hybrid DFT (HSE06) run on C interstitial near the nitrided SiO2/4H-SiC interface on the polar faces, 5.6 Å into the amorphous SiO2 from interface 2, the C face, (000-1), of 4H-SiC against nitrided SiO2, bonded to 2 O + 1 Si at charge +2, bonded to 1 O + 2 Si at charge -2 (remark: one site in one model; includes a wider rearrangement of the stack; not converged with the cell's size; this method missed its lab check) finished: disproportionation energy U_eff for 2 D^q → D^(q+1) + D^(q−1), q = +1 = -0.64 eV